Simulation summary

When Y₆TeS₁₂ in R3̄ is calculated with DFT (r2SCAN), the mean Bader charge on yttrium atoms is 2.05 e, the mean Bader charge on tellurium atoms is 1.40 e and the mean Bader charge on sulfur atoms is -1.14 e. When potassium dichloroiodate (KICl₂) in P2₁/c is calculated with r2SCAN+rVV10, the mean Bader charge on potassium atoms is 0.87 e, the mean Bader charge on iodine atoms is 0.29 e and the mean Bader charge on chlorine atoms is -0.58 e. We ran r2SCAN+rVV10 on C₁₂H₁₂CdI₂N₂ in C2/c and found that its mean Bader charge on nitrogen atoms is -1.34 e, its mean Bader charge on hydrogen atoms is 0.06 e, its mean Bader charge on cadmium atoms is 1.03 e, its mean Bader charge on carbon atoms is 0.17 e and its mean Bader charge on iodine atoms is -0.55 e. We ran DFT (r2SCAN) on La5Si3C in P63/mcm and found that its mean Bader charge on lanthanum atoms is 1.44 e, its mean Bader charge on silicon atoms is -1.76 e and its mean Bader charge on carbon atoms is -1.90 e. When NiInGa₂ in Cmcm is calculated with DFT (r2SCAN), the mean Bader charge on nickel atoms is -0.60 e, the mean Bader charge on indium atoms is 0.49 e and the mean Bader charge on gallium atoms is 0.06 e. We ran r2SCAN+rVV10 on Cs₂NbI₅Br in I4mm and found that its mean Bader charge on cesium atoms is 0.84 e, its mean Bader charge on niobium atoms is 1.73 e, its mean Bader charge on iodine atoms is -0.57 e and its mean Bader charge on bromine atoms is -0.58 e. When Cu₂FeScO₄ in P3̄m1 is calculated with r2SCAN+U, the mean Bader charge on copper atoms is 0.60 e, the mean Bader charge on iron atoms is 1.91 e, the mean Bader charge on scandium atoms is 2.08 e and the mean Bader charge on oxygen atoms is -1.30 e. When SmNiZn in P6̄2m is calculated with DFT (r2SCAN), the mean Bader charge on samarium atoms is 1.34 e, the mean Bader charge on nickel atoms is -1.01 e and the mean Bader charge on zinc atoms is -0.34 e.